Computed values

bare Si(100), with buckled dimers (p(2×2)), C atom (bonded to 2 H, and to 2 Si of the surface) of intact adsorbed CH2, coverage 0.85 per nm² by r2SCAN+rVV10 => C–H bond length 1.09 Å, minimum adsorbate–substrate bond length d(C–Si) 1.90 Å, C-Si bond length to surface (max) 1.91 Å, Δz above the uppermost heavy atom of the adsorbate-free surface 1.1 Å